half-Heusler MgNiBi; DFT-LDA (remark: without LO-TO splitting); highest zone-center phonon frequency: 220 cm⁻¹
SnMoTe<sub>4</sub>, freestanding sheet; DFT (PBE); density of states within about 0.2 eV of the Fermi level: 0.549 states/eV per atom
Mg3SSeTe (P3m1), -0.5% strain applied along the [11-20] axis; DFT (PBE); lattice constant a: 4.279 Å; lattice constant c: 10.56 Å; density: 3.101 g/cm³; mean distance to the nearest neighbour: 2.566 Å; shortest distance from Te to its first shell of neighbours: 2.729 Å; longest distance from Te to its first shell of neighbours: 2.804 Å
Al2NP (P3m1), +1.2% biaxial strain in the (0001) plane; DFT (PBE); volume: 16 Å³ per atom